DFT results

compound & symmetry & system & functional & heat of solution of selenium on the nitrogen sublattice [eV] & enthalpy of solution of Se substituting for N at the solubility limit [eV] & misfit volume of substitutional selenium on the nitrogen sublattice [Å³] \\
\hline
TiMoN$_2$ & Pmmn & dilute Se solute & r²SCAN & 4.71 & 5.83 & 14.5 \\